Task: estimate the HSE result for Gd on Ga's site in luzonite Ga3AlAs4 in P-43m (an ordered alloy).
Answer: nearest-neighbour Gd–As distance, charge state 0 2.75 angstrom and Gd off-site displacement, q = 0 0.06 angstrom